DFT results

Crystal & Space group & System & Functional & Atomic volume [Å3/atom] \\
\hline
AlSn & P-6m2 & -3% uniaxial strain along [0001] & LDA & 23.5 \\